Calculated properties

1. AgCuF12GeK4 [I41md]: r2SCAN+U net moment 0.00 μB per atom
2. Co3O7Pt2 [P-3c1]: r2SCAN shear modulus 106 GPa, Young's modulus 274 GPa
3. Mn4TaZr [R3m]: r2SCAN density 8.84 g/cm³, cohesive energy 4.49 eV/atom, states at Fermi level 0.631 per eV per atom
4. BeLaSi2 [P-3m1]: r2SCAN density 4.32 g/cm³, energy above competing phases 191 meV/atom, cohesive energy 4.63 eV/atom, states at Fermi level 0.32 per eV per atom
5. O6RhSbTe [P21]: r2SCAN+rVV10 volume 12.3 Å³ per atom
6. AgAl2Cr [P4/mmm]: r2SCAN energy of formation -0.07 eV per atom
7. PtSe5Y2 [P21/m]: r2SCAN+rVV10 energy of formation -1.47 eV per atom
8. CuLaO3 [R-3c]: r2SCAN+U largest altermagnetic splitting 0.19 eV, mean altermagnetic splitting 0.034 eV, lead of the best altermagnetic order over the best other 130.1 meV per magnetic atom
9. C23F12K2NPSi [Pm]: r2SCAN+rVV10 energy of formation -1.25 eV per atom
10. CrMoO5 [P-1]: r2SCAN+rVV10 largest atomic moment 1.94 μB, magnetisation 0.00 T, lead of parallel spins over the best other order -5 meV per magnetic atom
11. Ta3Ni2Ga [C2/m]: r2SCAN volume 14.5 Å³ per atom
12. Ge4La5Y [Cc]: r2SCAN volume 29.7 Å³ per atom
13. Fe4S3 [P63]: r2SCAN+rVV10 net moment 0.00 μB per atom
14. InAsO4 [Cmcm], no spin: r2SCAN+rVV10 energy of formation -1.64 eV per atom [experimental value: InAsO4 (phase not stated): formation enthalpy -233.8 kcal/mol (298 K)]
15. CMn4MoOsZn2(010) surface [Pmmm]: r2SCAN surface energy 2.03 J/m²
16. Cu2PdO3 [Cccm]: r2SCAN+U+rVV10 theoretical least direct gap 1.60 eV